Simulation summary

Task: estimate the EAM (force field) result for Ti3TaAl8 in Imm2.
Answer: K0 63 GPa

Task: estimate the r2SCAN meta-GGA result for Si₃GeSn₂ in Imm2 ([001] axis strained uniaxially by -1.6%).
Answer: distance from Ge to its farthest first-shell neighbor 2.599 Å